Computed values

compound	symmetry	system	functional	remark	surface energy [J/m²]
tetragonal Hg3AgPd4	P4/mmm, tetragonal	(100) surface plane	DFT (r2SCAN)	-	1.01
orthorhombic Nb7LaS16	Pmma, orthorhombic	(100) surface plane	r2SCAN+rVV10	-	0.18
hexagonal Al2TmGe2	P63/mmc, hexagonal	(10-13) surface plane	DFT (r2SCAN)	-	0.87
tetragonal Pb13In2Ca5	P4/m, tetragonal	(210) surface plane	DFT (r2SCAN)	-	0.51
TiRu3	Pm-3m	(110) surface	DFT (r2SCAN)	-	2.48
tetragonal AcBa2SF5	P4/nmm, tetragonal	(103) surface plane	DFT (r2SCAN)	-	0.51
cubic Sc7Ge2S6	Fm-3m, cubic	(100) surface plane	DFT (r2SCAN)	-	0.71
rhombohedral Ag17Ca2	R-3m, rhombohedral	(11-23) surface plane	DFT (r2SCAN)	-	0.93
orthorhombic CdPbBr4	P212121, orthorhombic	(110) surface plane	r2SCAN+rVV10	-	0.23
Na8Al6HSi6O26Br	P1	(1-11) surface	DFT (r2SCAN)	-	1.15
triclinic Sr16Ge3As2Te7	P1, triclinic	(010) surface plane	r2SCAN+rVV10	may be polar	0.70
rhombohedral Ru4WZrSc2	R-3m, rhombohedral	(11-20) surface plane	DFT (r2SCAN)	-	2.38
tetragonal Pa2GeSe	I41/amd, tetragonal	(100) surface plane	r2SCAN+rVV10	-	1.26
hexagonal AuBaAs	P63/mmc, hexagonal	(11-24) surface plane	DFT (r2SCAN)	-	0.62
BaSr11Fe8O24	Cm	(110) surface	r2SCAN+U	-	0.89
monoclinic Ba24KSb6I29	C2/m, monoclinic	(001) surface plane	DFT (r2SCAN)	perhaps lowered by a distortion	0.08